Calculated properties

When GaBNP in P3m1 (-3.6% biaxial strain in the (0001) plane, other dimensions held) is calculated with PBEsol, the theoretical band gap is 0.51 eV.

When Sc<sub>2</sub>SnSe<sub>4</sub> in Fd-3m (on the lattice of Sc2GeSe4) is calculated with DSH, the theoretical band gap is 0.96 eV.

When Cu4P in I4/m is calculated with HSE12, the theoretical band gap is 0.00 eV.

We ran vdW-DF-C09 on NiAs-type MgSe (+3% biaxial strain in the (0001) plane, other dimensions held) and found that its theoretical band gap is 1.95 eV. As measured, unstrained MgSe (zinc blende, F-43m) has a band gap of 4.05 eV (300 K).